Computed values

the gas-phase ion-pair formation e⁻ + Pt(C2H4)(CO)2 → Pt(CO)2⁻ + C2H4⁺ + e⁻
functional: CCSD(T)//ωB97X-D3(BJ)
remark: not checked against measurements
thermodynamic threshold energy at 0 K: 10.63 eV

amorphous In-Zn oxide (In:Zn = 1:5), O atom (bonded to 2 In and 2 Zn; 3.90 Å from the defect) at interstitial H (charge +1; as a hydroxyl; nearest metals Zn at 2.4 Å, Zn at 2.4 Å, Zn at 2.5 Å, In at 2.7 Å and Zn at 2.7 Å)
functional: r2SCAN
remark: not checked against measurements; a learned potential made the glass; without the cell's charged background, about 0.2 eV higher per unit of positive charge; with the core hole its sign may differ
O 1s binding energy shift without final-state effects, relative to the O average in the defect-free film: 0.30 eV
O 1s binding energy shift in the initial-state approximation, relative to the same atom without the defect: 0.17 eV

N on O's site near the interface of amorphous HfO2 on amorphous InGa3Zn2O8, 1.5 Å into the amorphous InGa3Zn2O8 from interface 1, at a site bonded to 2 Ga + 1 Hf
functional: r2SCAN
remark: one site in one model; the glass itself may hold the carrier; includes a wider rearrangement of the stack; not converged with the cell's size; its depth differs with its charge; the same calculation in HSE06 missed its lab check
+5/+4 trap level above the valence band edge of amorphous InGa3Zn2O8: 1.37 eV

amorphous Si3N4 surface with 4.3 F/nm² and 4.3 NH/nm², etch step (*N)3SiF + CF4(g) → (*N)2SiF2 + *N(CF3) (CF4 breaking the Si-N back bond), at the Si that starts bonded to F at 1.58, N at 1.73, N at 1.77 and N at 1.80 Å, whose 1.73 Å bond breaks, 1.16 nm² cell
functional: rev-vdW-DF2//r²SCAN+rVV10
remark: not checked against measurements; one patch of a glass that a learned potential made; one site of one small amorphous model; the surface is metastable, as it has a lower form
energy of adsorption before reaction (negative = favourable): -0.25 eV
reaction energy from separated reactants to product at the most favorable site found: -0.74 eV